First-principles data

At the DFT (r2SCAN) level, Ni_Si in zinc-blende carborundum (charge -1, 3 unpaired electrons) shows a Ni self-force constant (same in all directions) of 14.7 eV/Å².

According to rev-vdW-DF2//r2SCAN+rVV10, the reaction In* + TaCl5(g) → [1 Ta in In's place, with 2 Cl adsorbed]* + InCl3(g) at a top In atom (originally bonded to 5 O) on bare bixbyite In2O3(111) (1.78 nm² cell) (remark: not checked against measurements) has a conversion-step reaction energy (negative = exothermic) of -3.65 eV.

According to transition-state theory with Eckart tunneling on CCSD(T)//ωB97X-D3(BJ), the homogeneous gas-phase protolytic reaction between SiH2Cl2 and (CH3)2NNH2 producing SiHCl2NHN(CH3)2 and H2 (remark: the same calculation in ωB97M-V missed its lab check on rates) has a common logarithm of the high-pressure limiting rate coefficient in cm³ molecule⁻¹ s⁻¹ at 100 °C of -35.3, a common logarithm of the high-pressure limiting rate coefficient in cm³ molecule⁻¹ s⁻¹ at 200 °C of -31.3, a common logarithm of the high-pressure limiting rate coefficient in cm³ molecule⁻¹ s⁻¹ at 300 °C of -28.6 and a common logarithm of the high-pressure limiting rate coefficient in cm³ molecule⁻¹ s⁻¹ at 400 °C of -26.6.

According to DFT (r2SCAN), hcp Ru (20-21)[1-210] symmetric tilt grain boundary containing P (one solute atom per 0.72 nm²) (remark: not checked against measurements; the host has moments that may be an artifact) has a surface segregation energy from a substitutional site in bulk Ru, solute at its most stable site on either fracture surface (negative if bound) of -3.21 eV.